Simulation summary

formula & space group & case & functional & remark & result \\
\hline
amorphous In-Ga-Zn-O (In:Ga:Zn = 1:3:6) & - & Ga atom (bonded to 4 O; 2.66 Å from the defect) at an O vacancy (charge 0; the missing O was bonded to 2 Ga and 2 Zn; nearest metals Ga at 1.5 Å, Zn at 1.6 Å, Zn at 2.3 Å, Ga at 2.7 Å and Ga at 3.5 Å) & HSE06 on r2SCAN geometries & such values missed their lab check; a learned potential made the glass & ⁷¹Ga C_Q -34.4 MHz \\
amorphous SrTiO3 & - & reaction Ti-O + H2 → Ti-H + H-O of one molecule with one Ti-O bond, at one 1.99 Å bond picked as typical, with the attacked Ti bonded to 5 O, and the leaving O to 2 Ti and 2 Sr at angles of 86°, 97° and 101° to the bond & r2SCAN+rVV10 & not checked against measurements; a learned potential made the glass; the search is unsure in glasses with a metal & initial-state energy (molecule next to the bond) referenced to the free gas and the bare glass 0.51 eV \\
Al(C$_2$H$_5$)(CH$_3$)* → Al(C$_2$H$_5$)* + CH$_3$* on aluminum-terminated D0₂₃-phase ZrAl$_3$(110) & - & - & RPBE//rev-vdW-DF2 & the top lies below the separated reactants or products & forward activation barrier from the adsorbed reactant -0.02 eV \\
formation of [Sc(C$_6$H$_4$O$_2$)(H$_2$O)$_4$]⁺ from [Sc(H$_2$O)$_7$]³⁺ and C$_6$H$_4$O$_2$²⁻ in aqueous solution with release of 3 H$_2$O & - & ligand, in any protonation state: catecholate & PBE0-D3(BJ)/SMD//B3LYP-D4 with 12 explicit outer waters & the same calculation in ωB97M-V/SMD missed its lab check; the method's mean absolute error on like measurements is 3.3 log units & common logarithm of the equilibrium binding constant at 25 °C 23.4 \\
diamond-cubic Ge & Fd-3m & As on Ge's site next to a vacancy of Ge, at the measured lattice, charge -2, spin 1/2, about Cs symmetry, nucleus: Ge with 4 Ge at 2.45 to 2.46 Å, 4.28 Å from the atom with the most spin, mean of 2 alike & r2SCAN on HSE06 geometries & probably depends on the cell's size; sensitive to the k-mesh & spin density integrated over the atom's Voronoi cell 0.019 electrons \\
aminated monoclinic HfO2(001), with 3.8 bridging NH2 and 3.8 bridging OH per nm² & - & O atom (bonded to H and C, and to Hf of the surface; accepting an H bond from N, donating an H bond to O) of intact adsorbed MeOH, coverage 0.95 per nm² & r2SCAN+rVV10 & the surface is metastable, as it has a lower form & O–H bond length 0.99 angstrom; O–C bond length 1.43 angstrom; O–Hf(surf) bond length 2.39 angstrom; H···A distance as acceptor A in N–H···A 2.28 angstrom; H···acceptor distance of the hydrogen bond donated to O 1.82 angstrom; Δz above the uppermost heavy atom of the adsorbate-free surface 0.7 angstrom \\
a Zn vacancy with added 2 H near the interface of amorphous Al2O3 on ZnO(11-20) & - & 2.3 Å into the ZnO from interface 1 & HSE06 & one site in one model & net spin moment, q = +2 0.00 μB \\
GaN(10$\bar{1}$0) with one NH$_2$ on each top Ga and one H on each top N, after 2.0 NH$_2$ per nm² are replaced by Cl & - & surface area of 0.99 nm² per cell & RPBE//r2SCAN+rVV10 & - & vacuum level offset between the modified and unmodified surfaces (modified minus unmodified), referenced to the bulk-like region of the slab 0.81 eV \\
reaction RhCp(CO)2(g) + 25/2 O3(g) → Rh(s) + 5 CO2(g) + 2 CO(g) + 25/2 O2(g) + 5/2 H2O(g) & - & - & optB88-vdW//rev-vdW-DF2 & this method missed its lab check, putting depositions too far uphill & reaction energy from total electronic energies -42.21 eV; Gibbs free energy of reaction at 200 °C and 1 bar partial pressure of each gas -47.84 eV; Gibbs free energy of reaction at 300 °C and 1 bar partial pressure of each gas -49.05 eV; Gibbs free energy of reaction at 400 °C and 1 bar partial pressure of each gas -50.22 eV \\
cubic TaN & Fm$\bar{3}$m & unsupported (100) film with a thickness of 1.32 nm, made, at 300 K, for charge transport in the [011] direction in a slab of 6 atomic planes & PBEsol + non-self-consistent spin-orbit coupling on rescaled r2SCAN geometries & not checked against measurements & width-normalized ballistic conductance 20.8 G₀/nm; ballistic electrical conductance divided by cross-section area 1.23 ×10¹⁵ S/m²; bulk-normalized ballistic conductance per area 0.778; ratio of electrical conductivity to that of the bulk for a common constant relaxation time 0.632 \\
amorphous-phase InGaZnO$_4$ & - & Ga atom (bonded to 4 O; 3.29 Å from the defect) at an O vacancy with one H 2.2 Å away (charge -1; as H on metal; the missing O was bonded to 1 In, 1 Ga and 1 Zn; the metals nearest to the vacant site are In at 1.6 Å, Ga at 1.7 Å, Zn at 2.5 Å, Zn at 2.7 Å and Ga at 3.7 Å) & r²SCAN & such values missed their lab check; a learned potential made the glass; metals trap two of the electrons, and in HSE06 such forms are almost never as stable as charge +1 & ⁷¹Ga C_Q 9.0 MHz; EFG asymmetry parameter η 0.16 \\
surface reaction CH$_3$CH$_2$CCHCHCHCH_ads → CH$_3$CH$_2$CCHCCHCH_ads + H_ads on CoSi$_2$(110), Co/Si termination & - & - & rev-vdW-DF2 & - & C-H separation at the saddle point for the dissociating bond 1.42 angstrom; TS imaginary mode frequency with a frozen slab (absolute value) 1135 cm-1; total net Bader charge of the adsorbed species in the TS geometry -2.10 e; zero-point energy correction to the forward activation energy -0.15 eV \\